First-principles data

- ScLuGe2 in Pmmn, #59: r2SCAN meta-GGA shear modulus G 63 GPa, Young's modulus 154 GPa
- PdSn4 in Ccce: r2SCAN meta-GGA magnetization M 0.00 μ_B/atom